When zb-GaN:Zn,Sn with Zn on 25% and Sn on 25% of cation sites (stress-free, one quasi-random Ga24Zn12Sn12N48 cell) is calculated with r²SCAN+rVV10, the effective coordination of Ga atoms is 3.9, the average bond length of Ga is 1.953 Å, the effective coordination of Sn atoms is 4.0, the average bond length of Sn is 2.060 Å, the effective coordination of Zn atoms is 3.9 and the average bond length of Zn is 2.029 Å.
When zb-GaN:Ca,Sn with Ca on 4.17% and Sn on 4.17% of cation sites (stress-free, one quasi-random Ga44Ca2Sn2N48 cell) is calculated with r²SCAN+rVV10, the effective coordination of Ga atoms is 4.0, the average bond length of Ga is 1.949 Å, the effective coordination of Sn atoms is 4.0, the average bond length of Sn is 2.054 Å, the effective coordination of Ca atoms is 4.0 and the average bond length of Ca is 2.223 Å.